Q: What does CCSD(T)//ωB97X-D3(BJ) give for the gas-phase dissociation Ta(NtBu)Cl → Ta(NtBu) + Cl (remark: not checked against measurements)?
A: The D_0 is 4.42 eV.

Task: estimate the r2SCAN-D4//ωB97X-D3(BJ) result for the gas-phase dissociation WCl5(NMe3) → WCl4(NMe3) + Cl (remark: not checked against measurements).
Answer: D_0 2.73 eV

Q: What does CCSD(T)//ωB97X-D3(BJ) give for the gas-phase dissociation MoFCl5 → MoCl5 + F (remark: not checked against measurements; some of this molecule's thresholds have a large triples correction)?
A: The D_0 is 2.80 eV.

Task: estimate the CCSD(T)//ωB97X-D3(BJ) result for the gas-phase dissociation MnMe(CO)3 → Mn(CO)3 + CH3 (remark: not checked against measurements; some of this molecule's thresholds have a large triples correction; a ground state's spin is unsure; spin-contaminated).
Answer: D_0 2.53 eV

Q: What does CCSD(T)//ωB97X-D3(BJ) give for the loss of NCO from Si(NCO)$_4$ to give Si(NCO)$_3$ in the gas phase (remark: not checked against measurements)?
A: The D_0 is 5.38 eV.

Q: What does CCSD(T)//ωB97X-D3(BJ) give for the gas-phase dissociation CrO2H(NMe2) → CrO2H + NMe2 (remark: not checked against measurements; some of this molecule's thresholds have a large triples correction)?
A: The D_0 is 3.81 eV.

Q: What does CCSD(T)//ωB97X-D3(BJ) give for the gas-phase dissociation LaH(OEt)2 → LaH(OEt) + OEt (remark: not checked against measurements; a structure keeps a stray imaginary mode)?
A: The D_0 is 4.87 eV.

Q: What does PBE0-D3(BJ)//ωB97X-D3(BJ) give for the gas-phase dissociation SbCl2(NEt2) → SbCl(NEt2) + Cl (remark: not checked against measurements)?
A: The D_0 is 3.48 eV.

Task: estimate the ωB97M-V//ωB97X-D3(BJ) result for the gas-phase dissociation PdF(hfac) → Pd(hfac) + F (hfac: hexafluoroacetylacetonato) (remark: not checked against measurements).
Answer: D_0 3.09 eV

Q: What does B2GP-PLYP-D3(BJ)//ωB97X-D3(BJ) give for the gas-phase dissociation V(SMe)4 → V(SMe)3 + SMe (remark: not checked against measurements)?
A: The D_0 is 3.20 eV.

Q: What does ωB97M-V//ωB97X-D3(BJ) give for the gas-phase dissociation BMe3(OMe2) → BMe3 + Me2O (remark: not checked against measurements)?
A: The D_0 is 0.18 eV.

Task: estimate the r2SCAN-D4//ωB97X-D3(BJ) result for the gas-phase dissociation Hf(SiCl3)(NMe2)3 → Hf(SiCl3)(NMe2)2 + NMe2 (remark: not checked against measurements).
Answer: D_0 4.25 eV